Within r²SCAN, a random alloy of Sr2.7Ba0.3V2O8 [R-3m] (remark: The cell didn't keep the structure that is given, since the atoms of one kind of site moved 0.20 Å together, so its values are those of a distorted form) is found to have a mean Sr–O bond distance in the given structure of 2.73 Å and a mean Ba–O bond distance in the given structure of 2.80 Å.
A complex of titanium on the gallium site and calcium on the gallium site (Ti(Ga)–Ca(Ga)) in beta-Ga2O3 was studied in HSE06 (remark: at or just beyond a band edge in HSE06), where its ε(1−/0) − E_v equals 4.22 eV and its E_c − ε(1−/0) equals -0.04 eV.